Compound & Symmetry & Theory & Result \\
\hline
CaIr2O6 & Pnma & r²SCAN & mean Bader charge on calcium atoms 1.63 e; mean Bader charge on iridium atoms 2.06 e; mean Bader charge on oxygen atoms -0.96 e \\
Sr5Ag2Ga2 & #64 & r²SCAN & D(E_F) 0.81 per eV per atom \\
C32H32N2 & P-1 & HSE06 & calculated minimum direct band gap 3.32 eV; bandgap calculated with spin–orbit coupling (SOC) 3.27 eV \\
Rb3Tl2S4 & C2/c & r²SCAN+rVV10 & mean Bader charge on rubidium atoms 0.82 e; mean Bader charge on thallium atoms 0.75 e; mean Bader charge on sulfur atoms -0.99 e \\